First-principles data

When a surface Ni atom (bonded to H and 4 Si, and to Si of the adsorbate; 0.2 Å above the adsorbate-free surface's top heavy atom) beside intact adsorbed SiH2(NEt2)2 on bare (010) surface of NiSi (space group Pnma, b < a and b < c) (coverage 0.44 per nm²) is calculated with PBEsol ΔSCF on r2SCAN+rVV10 geometries (remark: its lab check passed, but had no case like this; the thin slab distorts; the surface is metastable, as it has a lower form; its calibration, in a metal, may not carry over), the Ni 2p3/2 binding energy (referenced to the Fermi level, calibrated to one measured line) is 853.66 eV. We ran RPBE ΔSCF on r2SCAN+rVV10 geometries on a surface Ni atom (bonded to 9 Ni, and to O of the adsorbate; level with the adsorbate-free surface's top heavy atom; one of 3 alike) beside reacted MoO2Cl2 (split into ClMoO2 (on Ni) and Cl (on Ni)) on bare Ni(111) surface (coverage 1.20 per nm²) (remark: its lab check passed, but had no case like this; its calibration, in a metal, may not carry over; other products may be lower; about the mean of a spin-split line) and found that its Ni 2p3/2 binding energy (referenced to the Fermi level, calibrated to one measured line) is 851.91 eV.